We ran RPBE on r2SCAN geometries on Be substituting for Zr (BeZr) in zirconium diboride [P6/mmm, hexagonal] (remark: not checked against measurements; may not be converged with the cell's size) and found that its solution energy of Be relative to bulk Be and bulk Zr is 4.25 eV.
We ran r2SCAN meta-GGA on C at an interstitial site (Cᵢ) in osmium [P6₃/mmc, hexagonal] (lowest-energy site, C coordinated by 6 Os, C from CH₄ with H₂ released) (remark: this method missed its lab check on heats of solution) and found that its energy of solution ΔE_sol (ZPE not included) is 4.53 eV and its heat of solution with zero-point correction is 3.98 eV.
When Ir substituting for vanadium (Ir_V) in vanadium nitride [P6̄m2, hexagonal] is calculated with RPBE on r2SCAN geometries (remark: not checked against measurements), the solution energy of Ir relative to bulk Ir and bulk V is 4.90 eV.
When Be substituting for Mo (BeMo) in molybdenum phosphide [P6̄m2, hexagonal] (Δμi ≤ 0 and vacancy E_f ≥ 0 as the only bounds on the rich limits, no limits from other compounds) is calculated with PBEsol on r2SCAN geometries (remark: not checked against measurements), the Be impurity formation energy in the Mo-rich limit, referenced to bulk Be is 2.78 eV and the Be impurity formation energy in the P-rich limit, referenced to bulk Be is 1.26 eV.